Calculated properties

* triclinic PdFeCu$_3$Ni$_2$ intermetallic [P1, No. 1]: GGA-PBEsol formation energy 0.02 eV per atom
* orthorhombic KNaTaNbO$_6$ [Pmmm, No. 47]: RPA@r2SCAN formation energy -2.75 eV per atom